Computed values

With r2SCAN+rVV10, we obtain for a free-standing (001) film of 6 cation layers cut from polar orthorhombic (Pca21) HfO2 (polar axis c, 1×2 cell, with 2 × (OH⁻ added on the positive face and H⁺ added on the negative face), doped with 1 Ta for Hf and 1 N for O per 52 Å² cell, dopants in the outermost cation layer at the polarization's negative face) (remark: not checked against measurements; includes a lasting rearrangement of the host) a solution energy (taking up monoclinic TaON and giving off monoclinic HfO2) of -0.601 eV per Ta.